Computed values

We ran r²SCAN on Ba5CaMg3 in P63/mcm and found that its absolute value of eQV_zz/h at the magnesium nucleus is 2.02 MHz and its highest Mg NQR frequency is 0.600 MHz.
We ran r²SCAN on CaZnGa2Al in I-4m2 and found that its absolute value of eQV_zz/h at the zinc nucleus is 7.71 MHz, its highest Zn NQR frequency is 2.31 MHz, its electric field gradient Vzz at Ga is 1.91 ×10²¹ V/m², its gallium electric field gradient (EFG) asymmetry parameter is 0.51, its absolute value of eQV_zz/h at the gallium nucleus is 7.89 MHz and its highest Ga NQR frequency is 4.11 MHz.